Task: estimate the r2SCAN+rVV10 result for a free-standing (001) film of 6 cation layers cut from polar orthorhombic (Pca21) HfO2 (polar axis c, with 1 × (O replaced by N on the positive face and H⁺ added on the negative face) per 26 Å² cell) (remark: not checked against measurements; rough, as the bare film leaves this phase).
Answer: surface charge-pair formation energy E_f with respect to the clean film (per pair, NH3 in, H2O out, favorable if negative) 2.905 eV